diamond cubic Si (Fd-3m), Au on Si's site next to interstitial vanadium (V, which isn't a vacancy), in its lowest form at each charge
functional: HSE06
remark: the spin is unsure
change in formation energy at a hydrostatic volume change of -1.5% (charge 0): 91 meV
change in formation energy at a hydrostatic volume change of +1.5% (charge 0): -89 meV
change in formation energy at -2% biaxial strain in the (001) plane in the most favourable orientation (charge 0): 71 meV
change in formation energy at +2% biaxial strain in the (001) plane in the most favourable orientation (charge 0): -208 meV
change in formation energy at -1% strain under uniaxial stress along [110] in the most favourable orientation (charge 0): 10 meV
change in formation energy at +1% strain under uniaxial stress along [110] in the most favourable orientation (charge 0): -72 meV

the reaction Mo(CH2CHCH2)3(CH2CHCH)* → Mo(CH2CHCH2)3* + CH2CHCH* on Mo(110) precovered with 9.1 O per nm², 1.75 nm² cell
functional: harmonic transition-state theory on r2SCAN+rVV10//rev-vdW-DF2
remark: the same calculation in rev-vdW-DF2 missed its lab check on clean surfaces' barriers
log10 of the forward rate constant in s⁻¹ (200 °C): 9.2
log10 of the forward rate constant in s⁻¹ (300 °C): 10.0
log10 of the forward rate constant in s⁻¹ (400 °C): 10.6
log10 of the backward rate constant in s⁻¹ (300 °C, per site at unit coverages): 0.8

fluorinated (110) surface of rutile SnO2 bearing 9.3 F atoms per nm², reaction Sn* + 4 F* + 3 NH3(g) → Sn vacancy + SnF(NH2)3(g) + 3 HF(g) at a top Sn atom (originally bonded to 5 O and 1 F), 1.29 nm² cell
functional: RPBE//r2SCAN+rVV10
remark: r2SCAN+rVV10 missed its lab check on which materials etch; sensitive to the slab's thickness
overall reaction energy per atom removed: 4.14 eV

cubic Y2O3 (Ia-3), (H_i–Al_Y) defect complex, charge +2, spin 1/2, on the Y site with 6 O at a mean 2.28 Å, about C1 symmetry, nucleus: Al with 4 O at 1.80 to 1.82 Å, part of the defect, 3.09 Å from the atom with the most spin
functional: HSE06
remark: the isotropic part lacks core polarization
isotropic ²⁷Al hyperfine coupling a: -3.96 MHz
axial ²⁷Al hyperfine coupling b (A∥ = a + 2b): 0.40 MHz

reaction Si3H8* → SiH3SiH2* + SiH3* on Si-terminated CoSi2(111) precovered with 2.7 Me-amd per nm², 1.49 nm² cell, Me-amd: N,N'-dimethylacetamidinate
functional: optB88-vdW//rev-vdW-DF2
remark: the same calculation in rev-vdW-DF2 missed its lab check on clean surfaces' barriers; the layer has a lower arrangement that the search missed; the barrier may be too high, as the path starts above the reactants' lowest state; the layer rearranges into a higher form than its reference, and a lower one may exist
activation barrier from the adsorbed reactant: 1.26 eV
energy of the transition state relative to the gas-phase reactant: 0.57 eV

HfZrO4 (Pc), Ga on Hf's site next to W on Hf's site, polar orthorhombic phase, Hf and Zr in alternate (001) planes, charge 0, spin 1/2, about C1 symmetry, nucleus: W with 7 O at 1.89 to 2.28 Å, part of the defect and with the most spin
functional: HSE06
net spin on the atom (in its Voronoi cell): 0.755 electrons
net s spin on the atom (in its PAW sphere): 0.042 electrons
net p spin on the atom (in its PAW sphere): 0.003 electrons
net d spin on the atom (in its PAW sphere): 0.737 electrons

hydroxylated monoclinic HfO2(001), with 7.6 bridging OH per nm², F atom (bonded to Hf of the surface) of reacted F2 (split into 2 × F (on Hf)), coverage 0.95 per nm²
functional: HSE06 ΔSCF on r2SCAN+rVV10 geometries
remark: its lab check passed, but had no case like this; other products may be lower
core-level F 1s binding energy (from the vacuum level of the adsorbate-free surface, calibrated to one measured line): 688.50 eV

wurtzite AlN (P63mc), Ge on Al's site next to Hf on Al's site, charge +1, spin 1/2, about C1 symmetry, nucleus: N with 3 Al at 1.89 to 1.92 Å and 1 Ge at 1.91 Å, 1.91 Å from the atom with the most spin
functional: r2SCAN on HSE06 geometries
remark: this charge is never the stable one; in a test radical the isotropic part was over 25% off the all-electron value
isotropic ¹⁴N hyperfine coupling a: 50.2 MHz
axial ¹⁴N hyperfine coupling b (A∥ = a + 2b): 4.89 MHz

α-In2Se3-type monolayer In2SeTe2 (Se-In-Te-In-Te, bottom to top), the polar form is the one with its fourfold metal below, in a form with sixfold metals and the middle anion centred (AbCaB), on its own relaxed lattice
functional: PBEsol
remark: not checked against measurements; rough, as the gap is nearly or fully closed; the gap closes away from the polar form, so it's sensitive to the k-mesh
energy relative to the polar form: -30.44 meV per 5-atom cell

single H atom on the (110) facet of RhAl terminated by both Al and Rh, precovered with 7.9 H per square nanometre, 1.01 nm² cell
functional: RPBE//rev-vdW-DF2
remark: the same calculation in rev-vdW-DF2 missed its lab check on clean surfaces
formation energy (against H2(g)): 0.10 eV
change in adsorption energy from the clean surface (positive if weaker): 0.47 eV

wurtzite BeO, V_O defect, net spin 1 μB at charge -1 and 0 μB at charge -2
functional: DD-r2SCAN
remark: one charge is never the lowest (negative U); a lower electronic state was found; such values missed their lab check
relaxation energy (charge -1, from the geometry of charge -2): 1.97 eV
Huang Rhys factor (charge -1, from the geometry of charge -2): 31
effective phonon energy (charge -1, along the -1/-2 configuration coordinate): 58 meV
relaxation energy (charge -2, from the geometry of charge -1): 2.24 eV
Huang Rhys factor (charge -2, from the geometry of charge -1): 35
effective phonon energy (charge -2, along the -1/-2 configuration coordinate): 58 meV

a single Y adatom on monolayer WS2
functional: transition-state theory on PBEsol
remark: the same calculation in r2SCAN+rVV10 missed its lab check on barriers; assumes that the spin changes freely along the path; the prefactor is assumed, and may be tenfold off
rate per path of hopping in the easiest direction (25 °C): 2300 s⁻¹
rate per path of hopping in the easiest direction (100 °C): 230000 s⁻¹
rate per path of hopping in the easiest direction (250 °C): 4.6e+07 s⁻¹
rate per path of hopping in the easiest direction (400 °C): 9.3e+08 s⁻¹

(0001) face of 4H-SiC with each surface silicon capped by a single hydrogen atom, band of the antisymmetric C-H stretch of CH3 bonded to N (the 3rd highest in wavenumber of 3 such; 6 modes per cell) at the reacting site after the step Si-H* + Hf(NMe2)4 → Si-Hf(NMe2)3* + HNMe2, 1.0 nm² cell
functional: r2SCAN+rVV10
remark: not checked against measurements; the product may have lower forms
infrared intensity (per cell, field normal to the surface): 130 km/mol

reaction AlH2(Cp)* → AlH2* + (Cp)* on Al/Cu-terminated η2-CuAl(001) (axes b < c < a)
functional: harmonic transition-state theory on r2SCAN+rVV10//rev-vdW-DF2
remark: the same calculation in rev-vdW-DF2 missed its lab check on barriers; the saddle has no imaginary mode on a rigid slab
log10 of the forward rate constant in s⁻¹ (200 °C): 5.6
log10 of the forward rate constant in s⁻¹ (300 °C): 6.7
log10 of the forward rate constant in s⁻¹ (400 °C): 7.5
log10 of the backward rate constant in s⁻¹ (300 °C, per site at unit coverages): 6.4
log10 of the reaction probability per collision from the gas (300 °C): 0.0

hafnon (HfSiO4), (Ti_Hf–La_Hf) defect complex, charge -1, atom: Ti with 8 O at 1.96 to 2.69 Å, part of the defect
functional: PBEsol ΔSCF on r2SCAN geometries
remark: such values missed their lab check, which had only other elements
core-level Ti 2p binding-energy shift (relative to Ti on Hf's site at charge 0): -0.28 eV

α-Al2O3 (R-3c), Te_O defect, net spin 0 μB at charge +6 and 1 μB at charge +5
functional: DD-r2SCAN
remark: it has rearranged away from the named sites; the same atoms are lower as another defect; an unsure charge correction; such values missed their lab check
emission width at 0 K (electron capture at charge +6): 0.73 eV

epitaxial Al0.25Ga0.75N constrained to the in-plane lattice of its GaN(0001) substrate, Ga atom (bonded to 3 N at 1.87 Å; 2.4 Å from the defect's centre; 4.3 Å into the Al0.25Ga0.75N from the interface at the Ga face (0001) of GaN) at an N vacancy (charge +3; 3.5 Å into the Al0.25Ga0.75N from the interface at the Ga face (0001) of GaN) in a stack
functional: HSE06 ΔSCF
remark: atoms' shifts narrowly missed their lab check; one small model of the interface; the alloy is an ordered stand-in; includes this model's interface dipole
core-level Ga 2p binding-energy shift (relative to the mean line inside the GaN without the defect): 2.03 eV

amorphous indium-gallium oxide (1:2 In:Ga), O atom (bonded to 2 In and 1 Ga at 1.83 to 2.15 Å), defect-free, quenched sample 5
functional: LAK on r2SCAN geometries
remark: such values missed their lab check; a learned potential made the glass
quadrupole coupling C_Q of ¹⁷O: 4.32 MHz

interstitial W in OSG (SiCOH) (a quarter of bridging linkages CH2), charge +1, mean over cells' lowest sites
functional: r2SCAN
remark: this method missed its lab check; the glass is a bond-switching model
distance from W to its nearest atom: 1.69 Å

reaction Rh(CH2CHCH2)(CO)2* → Rh(CH2CHCH2)(CO)* + CO* on Si-terminated MnP-type RhSi(011) (axes b < a < c) precovered with 3.8 CH2CHCH2 per nm², 1.58 nm² cell
functional: optB88-vdW//rev-vdW-DF2
remark: the same calculation in rev-vdW-DF2 missed its lab check on clean surfaces' barriers; the layer has a lower arrangement that the search missed; the layer rearranges into a higher form than its reference, and a lower one may exist
activation barrier from the adsorbed reactant: 0.34 eV

decomposition of surface-bound CH3OH to surface-bound CH3O and H on Rh(211) with 9.4 coadsorbed CO per nm², 1.07 nm² cell
functional: harmonic transition-state theory on RPBE//rev-vdW-DF2
remark: the layer rearranges into a higher form than its reference, and a lower one may exist
log10 of the backward rate constant in s⁻¹ (300 °C, per site at unit coverages): 8.6

aqueous etch step in which HF and H3O⁺ together break the Si-O bond of the Al-silicate cluster SiF3-OAl(OH)2(H2O), 3 further explicit waters, etchant at 1 mol/L, its parts already together, associative path
functional: r2SCAN-D4/SMD//B3LYP-D4
remark: this method missed its lab check; includes the metal's uptake of water; the metal may hold too few waters; forms with a further bridge, which can be much lower, were left out
Gibbs energy of the third intermediate relative to the separated reactants (adduct, 25 °C): -65.2 kJ/mol
Gibbs energy of the fourth transition state relative to the separated reactants (2 H transfers, 25 °C): -64.6 kJ/mol
Gibbs energy of the fourth intermediate relative to the separated reactants (adduct, 25 °C): -76.7 kJ/mol
Gibbs energy of the fifth transition state relative to the separated reactants (Si-O breaks, 25 °C): -26.5 kJ/mol
Gibbs energy of the product complex relative to the separated reactants (25 °C): -47.8 kJ/mol

α-cristobalite SiO2(101) surface with 4.9 single silanol groups per nm², band of the umbrella of CH3 bonded to C (one mode per cell) at the reacting site after the step Hf-O-H* + ZnEt2 → Hf-O-ZnEt* + C2H6 (earlier: HfCl4 binds at O-H and loses Cl as HCl, then H2O replaces the grafted group's Cl with OH, releasing HCl (three times)), 1.6 nm² cell
functional: PBEsol
remark: not checked against measurements; another conformer than in r2SCAN+rVV10; the product may have lower forms
infrared intensity (per cell, field normal to the surface): 2.6 km/mol

ZnO, (V_O–Ag_Zn) defect complex, net spin 0 μB at charge +1 and 1 μB at charge 0
functional: HISS
remark: one charge is never the lowest (negative U); from an extrapolated curve; such barriers missed their lab check, and real ones can be far lower
classical capture barrier from the configuration-coordinate curves (electron capture at charge +1): 0.01 eV
Marcus capture barrier (electron capture at charge +1): 0.01 eV
Marcus capture barrier (hole capture at charge 0): 0.27 eV

rutile GeO2, Ag_Ge defect, charge -1, spin 1, about D2h symmetry, nucleus: Ag with 6 O at 2.04 to 2.06 Å, part of the defect and with the most spin
functional: r2SCAN on HSE06 geometries
remark: transition-metal guests' couplings missed their lab check; the orbital term is left out, and may be large
axial ¹⁰⁷Ag hyperfine coupling b (A∥ = a + 2b): 2.68 MHz

cubic ZnS (F-43m) containing 8.0×10²⁰ cm⁻³ substitutional I on S sites (3.12% site fraction), periodic array of neutral dopants, at the undoped r2SCAN lattice, no spin-orbit coupling
functional: TASK on r2SCAN geometries
remark: not checked against measurements
spectral weight kept by the unfolded band (at the Fermi surface): 63 %
share of the band on I (at the Fermi surface): 0.2 %
share of the band on the replaced atom before doping (at the Fermi surface): 1.7 %

amorphous indium-zinc oxide (1:5 In:Zn), O atom (bonded to 1 In and 3 Zn; 3.07 Å from the defect) at an O vacancy holding one H (charge +1; as H on metal; the missing O was bonded to 1 In and 3 Zn; nearest metals Zn at 2.0 Å, Zn at 2.2 Å, In at 2.6 Å, Zn at 2.7 Å and Zn at 3.2 Å)
functional: LAK on r2SCAN geometries
remark: such values missed their lab check; a learned potential made the glass
quadrupole coupling C_Q of ¹⁷O: 2.18 MHz

W2C (P-31m), O trapped at a vacancy of C, the lowest of the inequivalent C sites, O next to 4 W and 2 C
functional: r2SCAN
Bader charge of O: -1.25 e
Bader volume of O: 8.1 Å³

product complex of the gas-phase abstraction Ni(tmeda)Cl2 + F → Ni(CH3N(CH2)CH2CH2N(CH3)CH3)Cl2 + HF, doublet; tmeda: tetramethylethylenediamine
functional: ωB97M-V//ωB97X-D3(BJ)
remark: not checked against measurements; spin-contaminated
enthalpy at 298 K relative to the separated reactants: -253.2 kJ/mol

CaTiO3 perovskite, Ca site shared with 1 La and 1 K per 8 formula units, lowest arrangement found, stress-free, space group R3, pseudocubic axes a ≤ b ≤ c
functional: PBEsol
remark: not checked against measurements; the perovskite cell's tilts and polarity may come from its cation order
mean bond angle at the anions that join octahedra: 156.5 degrees

MgO (Fm-3m), B on Mg's site next to Sc on Mg's site, charge +1, spin 1/2, about Cs symmetry, nucleus: Mg with 6 O at 2.04 to 2.12 Å and 1 B at 2.53 Å, 2.53 Å from the atom with the most spin
functional: HSE06
remark: the isotropic part lacks core polarization
principal ²⁵Mg hyperfine value (smallest in size): -3.46 MHz
principal ²⁵Mg hyperfine value (middle in size): -3.52 MHz
principal ²⁵Mg hyperfine value (largest in size): -3.94 MHz

Ti-for-Ru substitution at the CSL interface of RuAl(110) and 3C-SiC(111) (Si-terminated), one solute atom per 1.64 nm², matched at 13:20 surface cells, rotated by 16.1°, SiC strained by 0.8% and -1.3%
functional: RPBE
remark: the same calculation in r2SCAN missed its lab check; an idealized interface, with no sites tried inside the SiC
Rice-Wang change in the work of separation per solute atom (negative if embrittling) (solute on the RuAl fracture surface): -0.38 eV